Calculated properties

Task: estimate the HISS result for H interstitial near the amorphous HfO$_2$/amorphous InGaZn$_4$O$_7$ interface (4.7 Å from interface 1 in a-HfO$_2$, bonded to 1 O for q = +1 and to 3 Hf for q = -1) (remark: one site in one model; one charge is only metastable; the same calculation in HSE06 missed its lab check).
Answer: (+1/0) charge transition level above the VBM of amorphous InGaZn$_4$O$_7$ 7.54 eV and (+1/-1) charge transition level above the VBM of amorphous InGaZn$_4$O$_7$ 4.62 eV

Task: estimate the TASK result for V_O defect in the interface region of a-Al$_2$O$_3$ on a-InGaZn$_4$O$_7$ (site with 1 Ga, 1 In and 2 Zn neighbors in amorphous InGaZn$_4$O$_7$, 6.4 Å away from interface 1) (remark: one site in one model; a metastable level in HSE06; the glass itself may hold the carrier; not converged with the cell's size; a lower structure may be missing; the same calculation in HSE06 missed its lab check).
Answer: (+2/+1) charge transition level above the VBM of amorphous InGaZn$_4$O$_7$ 1.45 eV